hafnium substituting for zinc near the interface of amorphous HfO2 on amorphous InGaZn4O7, at a depth of 1.5 Å in amorphous InGaZn4O7 from interface 1, 4-fold coordinated by O | hybrid DFT (HSE06) (remark: one site in one model) | net spin moment (charge state +2) 0.00 μB | length of the Hf atom's shortest bond, to O (charge state +2) 2.047 Å | intrinsic atomic orbital (IAO) charge of the Hf atom (charge state +2) 1.50 e
an N vacancy with added H near the interface of Si3N4 on Si(001), 0.3 Å into the amorphous Si3N4 from interface 1 | DFT (r2SCAN) (remark: one site in one model; a metastable level in HSE06; the defect moves or rebonds away from this site; includes a wider rearrangement of the stack; its depth differs with its charge; the same calculation in HSE06 missed its lab check) | transition level above valence band of Si (+1/0) 0.44 eV
Be-doped AlP (F-43m, 6.25% of Al sites substituted, 1.5×10²¹ cm⁻³), periodic charge-neutral doping, pristine r2SCAN lattice constants | DFT (r2SCAN) (remark: the same calculation in HSE06 missed its lab check) | change from spin-orbit coupling in the optical effective mass (undoped host with as many holes in rigid bands) 3 %
In-Ga-Zn oxide (amorphous, 10:1:1 metal atomic ratio), In atom (bonded to 6 O; 3.86 Å from the defect) at interstitial H (charge -1; as H on metal; nearest metals In at 1.8 Å, In at 2.8 Å, Zn at 2.9 Å, Ga at 3.2 Å and In at 3.2 Å) | HSE06 on r2SCAN geometries (remark: such values missed their lab check, which had only other elements; a learned potential made the glass; usually not the lowest form at this charge; includes a lasting rearrangement of the glass; the sign means little, as η is near 1) | quadrupole coupling C_Q of ¹¹⁵In -224 MHz
indium zinc oxide (amorphous, 1 In per 5 Zn), O atom (neighbours Zn at 1.97 Å (which has 4 O), Zn at 1.99 Å (4 O), Zn at 2.01 Å (4 O), Zn at 2.03 Å (4 O)), pristine structure from quench run 3, 1 eV line broadening, absolute energy scale set by the measured peak of ZnO | r2SCAN with half a core hole (remark: not checked against measurements; a learned potential made the glass) | peak cross-section of the O K-edge absorption (1st of 2 peaks) 0.81 Mb | peak cross-section of the O K-edge absorption (2nd of 2 peaks) 1.75 Mb
process 2 CdBr2(cr) → Cd2Br4(g), layered, space group P63mc, Z = 2 per primitive cell | r2SCAN+rVV10//rev-vdW-DF2 (remark: the same calculation in rev-vdW-DF2 missed its lab check on differences between like compounds) | static sublimation energy (no vibrations) 264.0 kJ/mol | sublimation enthalpy at 298 K 259.3 kJ/mol
α-Al2O3 (R-3c), Re on Al's site, net spin 1 μB at charge +3 and 2 μB at charge +2 | HISS (remark: such values missed their lab check) | vertical emission energy if radiative (electron capture at charge +3) 6.71 eV | vertical photoionization energy (electron release from charge +2) 9.21 eV | vertical emission energy if radiative (hole capture at charge +2) 0.24 eV | vertical photoionization energy (hole release from charge +3) 2.73 eV
reduced-density amorphous InGaZnO4 (ρ = 5.53 g cm⁻³), In atom (neighbours O at 2.08, 2.11, 2.12, 2.12 and 2.15 Å; nearest metal Zn at 3.05 Å; 4.89 Å from the defect) at an O vacancy holding one H (charge 0; as H on metal; the missing O was bonded to 1 In, 1 Ga and 1 Zn; nearest metals Ga at 1.7 Å, Zn at 2.2 Å, In at 2.6 Å, Zn at 3.1 Å and Zn at 3.5 Å) | HSE06 on r2SCAN geometries (remark: not checked against measurements; a learned potential made the glass; this method's Ga and In couplings were 30 to 70% too small in two measured radicals; the isotropic part lacks core polarization; this form is never the stable one in HSE06) | isotropic ¹¹⁵In hyperfine coupling 46.9 MHz | principal ¹¹⁵In hyperfine value (smallest in size) 45.0 MHz | principal ¹¹⁵In hyperfine value (middle in size) 45.5 MHz | principal ¹¹⁵In hyperfine value (largest in size) 50.1 MHz
Ge–Si bond oxidation by aqueous H2O2/HCl in the GeH(SiH3)2-SiH3 cluster model of SiGe, concerted oxidation pathway, 3 extra explicit waters, 1 mol L⁻¹ pre-associated etchant | ωB97M-V/SMD//B3LYP-D4 (remark: this method missed its lab check; ωB97M-V's barriers for Ge and SiGe are far above those from measured etch rates) | Gibbs energy barrier at 25 °C (largest rise from the reactants or any minimum reached first) 139.3 kJ/mol | log10 of the Eyring rate per bond in s⁻¹ (25 °C, 1 mol/L of preassociated etchant) -11.6
Ir(111) surface with a 1/4 ML (2×2) oxygen overlayer in fcc hollow sites, Cl atom (bonded to In, and to Ir of the surface; one of 2 alike) of intact adsorbed InCl3, coverage = 0.98/nm2 | PBEsol ΔSCF on r2SCAN+rVV10 geometries (remark: not checked against measurements; partly dissociated, with a bond stretched by over 18%) | core-level Cl 2p3/2 binding-energy shift (relative to Cl bonded to In in gaseous InCl3, after adding the adsorbate-free surface's work function) -2.63 eV
I/CoSi2(111) (Si-Co-Si trilayer termination) at 3.6 I nm⁻², from the clean surface, surface area of 1.10 nm² per cell | r2SCAN+rVV10 (remark: from a provisional projection) | mean ICOHP of the intact back bonds to Si before the modification (surface Co bonded to 1 I of the added atoms) -2.06 eV | mean ICOHP of the intact back bonds to Si after the modification (surface Co bonded to 1 I of the added atoms) -1.86 eV
cleavage of the Si-O bond of Si(CH3)2-O by OH⁻ in aqueous solution, ring Si(CH3)2O(SiH2O) (cluster model of a low-k organosilicate), 3 additional explicit water molecules, 1 M etchant, direct pathway without adduct formation | ωB97M-V/SMD//B3LYP-D4 (remark: this method missed its lab check) | Gibbs energy of the reactant complex relative to the separated reactants (25 °C) 34.5 kJ/mol | Gibbs energy of the transition state relative to the separated reactants (Si-O forms, Si-O breaks and H transfer, 25 °C) 36.9 kJ/mol | Gibbs energy of the product complex relative to the separated reactants (25 °C) -99.1 kJ/mol